First-principles data

[transition-state theory with Eckart tunneling on CCSD(T)//ωB97X-D3(BJ)] the gas-phase abstraction HfF4 + SiCl3 → HfF3 + SiCl3F (remark: not checked against measurements; part of the path wasn't followed, so the barrier may be higher; strong spin-orbit coupling is left out; its basis overbinds saddles with such heavy atoms, so the barrier is probably too low): log10 rate constant (cm3 molecule-1 s-1, 100 °C, high-P limit) = -17.9, log10 rate constant (cm3 molecule-1 s-1, 200 °C, high-P limit) = -17.2, log10 rate constant (cm3 molecule-1 s-1, 300 °C, high-P limit) = -16.7, log10 rate constant (cm3 molecule-1 s-1, 400 °C, high-P limit) = -16.4
[transition-state theory with Eckart tunneling on PW6B95-D3(BJ)//ωB97X-D3(BJ)] protonolysis channel of the gas-phase NbI5 + HN(CH3)2 reaction leading to Nb(N(CH3)2)I4 + HI (remark: the same calculation in ωB97M-V missed its lab check on rates; one step's saddle wasn't found in DFT): log10 rate constant (cm3 molecule-1 s-1, 100 °C, high-P limit) = -17.7, log10 rate constant (cm3 molecule-1 s-1, 200 °C, high-P limit) = -17.0, log10 rate constant (cm3 molecule-1 s-1, 300 °C, high-P limit) = -16.6, log10 rate constant (cm3 molecule-1 s-1, 400 °C, high-P limit) = -16.2
[transition-state theory with Eckart tunneling on PW6B95-D3(BJ)//ωB97X-D3(BJ)] metathesis reaction WH2(O)F2 + BH3 → WH3(O)F + BH2F in the gas phase (remark: not checked against measurements; in ωB97M-V at 300 °C it's limited by collisions, so only an upper bound; overstated, as the saddle lies below the reactants): log10 rate constant (cm3 molecule-1 s-1, 100 °C, high-P limit) = -9.2, log10 rate constant (cm3 molecule-1 s-1, 200 °C, high-P limit) = -9.2, log10 rate constant (cm3 molecule-1 s-1, 300 °C, high-P limit) = -9.1, log10 rate constant (cm3 molecule-1 s-1, 400 °C, high-P limit) = -9.1
[transition-state theory with Eckart tunneling on PBE0-D3(BJ)//ωB97X-D3(BJ)] the gas-phase addition Nb((CH3)3CN)(N(CH3)2)3 + Si2H6 → Nb(SiH3NC(CH3)3)(N(CH3)2)3(SiH3) (remark: not checked against measurements; may be far slower at low pressure): log10 rate constant (cm3 molecule-1 s-1, 100 °C, high-P limit) = -26.8, log10 rate constant (cm3 molecule-1 s-1, 200 °C, high-P limit) = -24.5, log10 rate constant (cm3 molecule-1 s-1, 300 °C, high-P limit) = -23.0, log10 rate constant (cm3 molecule-1 s-1, 400 °C, high-P limit) = -21.9
[transition-state theory with Eckart tunneling on PBE0-D3(BJ)//ωB97X-D3(BJ)] gas-phase reaction GeCl3OCH3 + CH3OH → GeCl2(OCH3)2 + HCl (remark: the same calculation in ωB97M-V missed its lab check on rates): log10 rate constant (cm3 molecule-1 s-1, 100 °C, high-P limit) = -23.3, log10 rate constant (cm3 molecule-1 s-1, 200 °C, high-P limit) = -21.6, log10 rate constant (cm3 molecule-1 s-1, 300 °C, high-P limit) = -20.4, log10 rate constant (cm3 molecule-1 s-1, 400 °C, high-P limit) = -19.6
[transition-state theory with Eckart tunneling on ωB97M-V//ωB97X-D3(BJ)] gas-phase reaction MoH2Cp2 + Si(NH2)(OSiH3)3 → MoH(NH2)Cp2 + SiH(OSiH3)3, second reactant: a molecular model of an amino group on oxide; surface modeled: silicon oxynitride (remark: not checked against measurements; part of the path wasn't followed, so the barrier may be higher): log10 rate constant (cm3 molecule-1 s-1, 100 °C, high-P limit) = -44.7, log10 rate constant (cm3 molecule-1 s-1, 200 °C, high-P limit) = -39.1, log10 rate constant (cm3 molecule-1 s-1, 300 °C, high-P limit) = -35.4, log10 rate constant (cm3 molecule-1 s-1, 400 °C, high-P limit) = -32.8
[transition-state theory with Eckart tunneling on PW6B95-D3(BJ)//ωB97X-D3(BJ)] gas-phase reaction PtCl2(CO)2 + CH3CH2OH → Pt(CH3CH2O)Cl(CO)2 + HCl (remark: the same calculation in ωB97M-V missed its lab check on rates): log10 rate constant (cm3 molecule-1 s-1, 100 °C, high-P limit) = -28.0, log10 rate constant (cm3 molecule-1 s-1, 200 °C, high-P limit) = -25.3, log10 rate constant (cm3 molecule-1 s-1, 300 °C, high-P limit) = -23.5, log10 rate constant (cm3 molecule-1 s-1, 400 °C, high-P limit) = -22.2
[transition-state theory with Eckart tunneling on PBE0-D3(BJ)//ωB97X-D3(BJ)] gas-phase formation of Sc(SiCl3)Cl2 and SiCl4 from ScCl3 and Si2Cl6 by silylation (remark: not checked against measurements): log10 rate constant (cm3 molecule-1 s-1, 100 °C, high-P limit) = -24.8, log10 rate constant (cm3 molecule-1 s-1, 200 °C, high-P limit) = -22.8, log10 rate constant (cm3 molecule-1 s-1, 300 °C, high-P limit) = -21.5, log10 rate constant (cm3 molecule-1 s-1, 400 °C, high-P limit) = -20.6
[transition-state theory with Eckart tunneling on ωB97M-V//ωB97X-D3(BJ)] formation of Mo(SiBrF2)Br3 from MoBr4 and SiF2 via gas-phase insertion (remark: this method missed its lab check on rates; in ωB97M-V at 300 °C it's limited by collisions, so only an upper bound; a lower saddle may exist; overstated, as the saddle lies below the reactants; may be far slower at low pressure): log10 rate constant (cm3 molecule-1 s-1, 100 °C, high-P limit) = -9.5, log10 rate constant (cm3 molecule-1 s-1, 200 °C, high-P limit) = -9.5, log10 rate constant (cm3 molecule-1 s-1, 300 °C, high-P limit) = -9.6, log10 rate constant (cm3 molecule-1 s-1, 400 °C, high-P limit) = -9.9
[transition-state theory with Eckart tunneling on PW6B95-D3(BJ)//ωB97X-D3(BJ)] gas-phase abstraction Rh(MeCp)(chd) + Br → Rh(cyclo[CH2CHCHCHCHCH])(MeCp) + HBr, chd: 1,3-cyclohexadiene (remark: not checked against measurements; overstated, as the saddle lies below the reactants): log10 rate constant (cm3 molecule-1 s-1, 100 °C, high-P limit) = -9.6, log10 rate constant (cm3 molecule-1 s-1, 200 °C, high-P limit) = -9.7, log10 rate constant (cm3 molecule-1 s-1, 300 °C, high-P limit) = -9.9, log10 rate constant (cm3 molecule-1 s-1, 400 °C, high-P limit) = -10.1
[transition-state theory with Eckart tunneling on r2SCAN-D4//ωB97X-D3(BJ)] the gas-phase ligand exchange Sn(CH3)4 + GeH4 → SnH(CH3)3 + GeH3CH3 (remark: not checked against measurements): log10 rate constant (cm3 molecule-1 s-1, 100 °C, high-P limit) = -50.9, log10 rate constant (cm3 molecule-1 s-1, 200 °C, high-P limit) = -42.8, log10 rate constant (cm3 molecule-1 s-1, 300 °C, high-P limit) = -37.5, log10 rate constant (cm3 molecule-1 s-1, 400 °C, high-P limit) = -33.8
[transition-state theory with Eckart tunneling on PW6B95-D3(BJ)//ωB97X-D3(BJ)] metathesis reaction TiH2F2 + SiH4 → TiH3F + SiH3F in the gas phase (remark: not checked against measurements): log10 rate constant (cm3 molecule-1 s-1, 100 °C, high-P limit) = -24.7, log10 rate constant (cm3 molecule-1 s-1, 200 °C, high-P limit) = -22.0, log10 rate constant (cm3 molecule-1 s-1, 300 °C, high-P limit) = -20.3, log10 rate constant (cm3 molecule-1 s-1, 400 °C, high-P limit) = -19.1